DFT results

Crystal	Symmetry	Case	Functional	Remark	Isotropic hyperfine parameter a(⁶⁹Ga) [MHz]	⁶⁹Ga anisotropic hyperfine parameter b (A∥ = a + 2b) [MHz]
zinc-blende GaP	F4̄3m	vacant gallium site (Vac_Ga), charge -2, spin 1/2, about C3v symmetry, nucleus: Ga with 4 P at 2.36 to 2.39 Å, 2.36 Å from the atom with the most spin, mean of 3 alike	PBEsol on HSE06 geometries	the isotropic part lacks core polarization	-22.4	2.40
wurtzite GaN	P6₃mc	oxygen–vacancy complex (O_N–Vac_Ga), charge 0, spin 1, about Cs symmetry, nucleus: Ga with 4 N at 1.92 to 1.95 Å, 1.92 Å from the atom with the most spin, mean of 2 alike, the lower in isotropic coupling's size of 2 such	DD-PBE0 on HSE06 geometries	the ground state is unsure; the isotropic part lacks core polarization	-47.9	0.34
monoclinic Ga₂O₃	-	magnesium–vacancy complex (Mg_Ga–Vac_O), charge 0, spin 1/2, on the O site with 3 Ga at a mean 1.91 Å and the Ga site with 6 O at a mean 2.00 Å, about C1 symmetry, nucleus: Ga with 5 O at 1.91 to 1.98 Å, 3.52 Å from the atom with the most spin	DD-PBE0 on HSE06 geometries	this charge is never the stable one; the isotropic part lacks core polarization	72.8	7.33
quartz (O₂Si)	P3₂21	boron–gallium complex (B_Si–Ga_Si), charge -1, spin 1/2, about C1 symmetry, nucleus: Ga with 4 O at 1.78 to 1.91 Å, part of the defect, 1.91 Å from the atom with the most spin	DD-PBE0 on HSE06 geometries	the isotropic part lacks core polarization	-77.7	1.98
GaInO₄Zn	P2/m	vacancy–hydrogen complex (Vac_In–Hᵢ), Ga and Zn ordered in rows, charge -1, spin 1/2, on the In site with 6 O at a mean 2.19 Å, about Cs symmetry, nucleus: Ga with 5 O at 1.87 to 2.17 Å, 3.7 Å from the atom with the most spin, mean of 2 alike	r2SCAN on HSE06 geometries	the isotropic part lacks core polarization; in a test radical the isotropic part was over 25% off the all-electron value	-6.93	0.31
zinc-blende AsGa	-	nitrogen–vacancy complex (N_As–Vac_As), charge 0, spin 1/2, about C1 symmetry, nucleus: Ga with 1 N at 2.04 Å and 3 As at 2.49 to 2.50 Å, 3.41 Å from the atom with the most spin	HSE06	this charge is never the stable one; the isotropic part lacks core polarization	89.3	4.50